Simulation summary

We ran r²SCAN+rVV10 on CePuAs2 (P4/mmm) and found that its ε2 at 3 eV excluding the intraband (Drude) term is 8.2 and its ε2 at 5 eV excluding the intraband (Drude) term is 8.6. When Y2Ru3Si5 (Ibam) is calculated with r2SCAN meta-GGA, the Re εr at 633 nm wavelength is 8.6 and the imaginary part of the dielectric function at 633 nm is 15. When MnTiO4 (I-4m2) is calculated with r²SCAN+U, the shear modulus μ is 77.5 GPa, the tensile modulus is 205 GPa, the Poisson's coefficient ν is 0.32, the density ρ is 4.23 g cm⁻³, the K is 188 GPa and the elastic anisotropy index Aᵁ is 0.82. We ran r2SCAN meta-GGA on BaLa2F8 (P4/mmm) and found that its E_hull is 102 meV per atom, its cohesive energy is 5.86 eV per atom and its density ρ is 4.51 g cm⁻³. We ran r²SCAN+rVV10 on SrHgPaCl6 (P-31c) and found that its centre of gravity of the occupied Cl 3p states with respect to the top of the valence band is -4.11 eV. We ran HSE06 hybrid DFT on Eu2Si5N8 (Pmn2_1) and found that its calculated smallest direct gap is 2.51 eV. We ran r2SCAN meta-GGA on Tl3CuF6 (R-3m) and found that its E_hull is 56 meV per atom, its cohesive energy is 3.44 eV per atom, its density ρ is 7.43 g cm⁻³ and its E_form (SOC) is -1.836 eV per atom. When Ca2Pd4ZnGe3 (P-4m2) is calculated with r2SCAN meta-GGA, the N(EF) is 0.47 per eV per atom. We ran r2SCAN meta-GGA on Sc4MoRu5 (P4/mmm) and found that its EFG tensor eigenvalue Vzz for Mo is 0.00 ×10²¹ V/m². When Ti2Co3Zn2 (R-3m) is calculated with r2SCAN meta-GGA (remark: metallic, and in good metals electrons carry most of the heat), the bulk modulus divided by modulus of rigidity is 2.82, the longitudinal sound velocity vL is 5.06 km/s, the vt is 2.49 km/s, the average acoustic velocity is 2.79 km/s, the ΘD is 351 K and the lower limit of lattice thermal conductivity is 0.99 W/m-K. We ran r²SCAN+rVV10 shifted to the HSE06 gap on AgInTeSe (I212121) and found that its refractive index na at 589 nm is 3.21, its refractive index for 589 nm light polarised parallel to the b-axis is 3.21 and its refractive index at 589 nm for light polarized along c is 3.13. When MnOSe (Pnma) is calculated with r²SCAN+rVV10, the m*h,b is 0.18 m_0 and the mh* along a is 35 m_0. When HfPt12In3 (P4/mmm) is calculated with r2SCAN meta-GGA, the resistivity–mean free path product along the worst axis is 20.6 ×10⁻¹⁶ Ω m². We ran GW (G0W0@r²SCAN) on Ba(OH)Br·2H2O (P4/nmm) and found that its calculated smallest direct gap is 8.01 eV, its quasiparticle weight at the valence band maximum is 0.80, its QP weight at the CBM is 0.86, its calculated band gap in the presence of spin-orbit coupling is 7.91 eV and its calculated direct band gap with SOC is 7.95 eV. When Ti3CrCo2 (Cmmm) is calculated with r2SCAN meta-GGA, the Fermi-level DOS projected onto Ti 3d orbitals (per eV per Ti atom) is 0.66, the Fermi-level DOS projected onto Cr 3d orbitals (per eV per Cr atom) is 1.10 and the Fermi-level DOS projected onto Co 3d orbitals (per eV per Co atom) is 0.34. We ran r²SCAN shifted to the HSE06 gap+SOC on BiMg2O2(AsO4) (Cmcm) and found that its refractive index na at 589 nm is 1.93, its refractive index for 589 nm light polarised parallel to the b-axis is 1.87 and its refractive index at 589 nm for light polarized along c is 1.97. When GdRuGe (Pnma) is calculated with r2SCAN meta-GGA, the elastic stiffness constant C11 is 195 GPa, the elastic stiffness constant C12 is 82.6 GPa, the elastic stiffness constant C13 is 92.4 GPa, the elastic stiffness constant C22 is 202 GPa, the elastic stiffness constant C23 is 110 GPa and the elastic stiffness constant C33 is 171 GPa. When ZnNiAlO4 (C2/c) is calculated with HSE06 hybrid DFT, the largest magnitude of the magnetisation integrated over one Ni-centred atomic sphere is 0.89 μ_B and the largest magnitude of the magnetisation integrated over one O-centred atomic sphere is 0.10 μ_B. We ran HSE06 hybrid DFT on Na2Ti3Cl8 (C2/m) and found that its calculated smallest direct gap is 2.81 eV. We ran r2SCAN meta-GGA on Sc6Sn2Si (P-62m) and found that its net magnetization is 0.33 T and its spin polarization at the Fermi level is 35 %. We ran r²SCAN+rVV10 shifted to the HSE06 gap on TlAg2ICl2 (P21/m) and found that its refractive index for 589 nm light polarised parallel to the b-axis is 2.22, its index of refraction at 589 nm for light polarized 34° from the c-axis is 2.23 and its index of refraction at 589 nm along a principal axis tilted 16° from a is 2.31. When NbMnCo4 (F-43m) is calculated with r2SCAN meta-GGA, the ε2 at 0.5 eV excluding the intraband (Drude) term is 84, the ε2 at 0.75 eV excluding the intraband (Drude) term is 69, the ε2 at 1 eV excluding the intraband (Drude) term is 55, the ε2 at 1.25 eV excluding the intraband (Drude) term is 43, the ε2 at 1.5 eV excluding the intraband (Drude) term is 32 and the ε2 at 2 eV excluding the intraband (Drude) term is 26. When TaNbCrMn (P4mm) is calculated with r2SCAN meta-GGA, the local magnetic moment on Ta is -0.19 μ_B, the local magnetic moment on Nb is -0.24 μ_B, the local magnetic moment on Cr is 0.96 μ_B and the local magnetic moment on Mn is 0.33 μ_B. We ran r2SCAN meta-GGA on Cu6Au2Zn (C2/m) and found that its ε2 at 3 eV excluding the intraband (Drude) term is 7.8 and its ε2 at 5 eV excluding the intraband (Drude) term is 5.1.